Calculated properties

[r2SCAN] monoclinic HfO2 (P21/c), Li on Hf's site (remark: this charge state isn't settled): Bader charge of the Li atom in charge state +1 = 0.90 e, Bader charge of the Li atom in charge state -1 = 0.91 e, Bader charge of the Li atom in charge state -3 = 0.91 e
[r²SCAN+rVV10] LiF(100), top Li atom (originally bonded to 5 F) carrying 2 CO, 1.18 nm² cell (remark: a state may be metastable): Bader charge q of the lithium atom = 0.90 e, net Bader charge of all ligands = -0.01 e, outward movement of the Li atom = 1.61 Å, bond length from the Li atom to its nearest bonded surface atom = 1.79 Å, number of surface bonds retained by the Li atom = 2